Computed values

Calculations on the (11-20) surface of Hg2SSe (space group P3m1) (8.5 Å film) with r2SCAN yield an E_surf of 0.16 J/m^2.
With PBEsol, we obtain for trigonal Ge₅Si₃ (space group P3m1, trigonal) a lattice parameter a of 3.942 angstrom and a c lattice constant of 25.89 angstrom.
With r2SCAN, we obtain for orthorhombic TaW₆ (space group Fmmm, orthorhombic) a ΔHf of -0.03 eV/atom.
With PET-OMat-S+D3(BJ) (machine-learned potential), we obtain for a neutral Zr antisite on the Se site (site 2 of 3) in trigonal HfZrSSe₃ (space group P3m1, trigonal) (24-atom supercell, elemental reference states) a defect formation enthalpy ΔHf of 2.75 eV.
Calculations on 2H graphite (carbon) with rev-vdW-DF2 yield a lattice parameter a of 2.466 angstrom and a c lattice constant of 6.613 angstrom. As measured, it has a = 2.46, c = 6.7 Å (graphite 2H).
Calculations on the (11-20) surface of Ga2NAs (space group R3m) (3.6 Å film) with PBE+D3(BJ) yield an ionization potential (IP) of 4.56 eV.
Calculations on 1T-TiS2 (space group P-3m1) (under +1.5% of biaxial strain in the (0001) plane) with vdW-DF-cx yield a near-Fermi-level density of states (DOS, window half-width ≈ 0.4 eV) of 0.203 states/eV per atom.
Calculations on a neutral Al antisite on the Rh site in cubic LiRhAl₂ (space group Fm3̄m, cubic) (32-atom supercell, elemental reference states) with PBEsol yield a defect formation enthalpy ΔHf of 2.10 eV.
With PBE+D3(BJ), we obtain for Se-site As in trigonal Al₄SeS₃ (space group P3m1, trigonal) (1 out of 4) a calculated energy gap between occupied and unoccupied states of 0.000 eV.
Calculations on an orthorhombic CoFe(100) slab (space group Cmmm, orthorhombic) (film thickness 6.9 Å) with PBEsol yield a near-Fermi-level density of states (DOS, window half-width ≈ 0.2 eV) of 1.058 states/eV per atom, a spin polarization near the Fermi level of -78.24 % and a largest local spin magnetic moment μ_spin of 2.932 μ_B.
With r2SCAN, we obtain for a monoclinic CoNiGeSi(100) slab (space group P2₁, monoclinic) (film thickness 13.7 Å) an E_vac − EF of 4.82 eV.
With PBEsol, we obtain for a C54 titanium disilicide(001) slab (film thickness 10.6 Å) a near-Fermi-level density of states (DOS, window half-width ≈ 0.2 eV) of 0.557 states/eV per atom.